DFT results

When the (100) surface of AuIn4 (space group C2/m) (6.0 Å film) is calculated with rSCAN, the work function is 4.09 eV.
When InS (β, orthorhombic) is measured, the smallest direct gap is 2.58 eV. When InS (space group P63/mmc) is calculated with HSE06@PBE, the theoretical smallest direct gap is 1.553 eV.